{"formula": "tetragonal potassium ruthenium tin oxide KRuSn2O6", "sg": "P4/mmm", "xc": "GGA-PBEsol", "formation energy [eV per atom]": -1.02}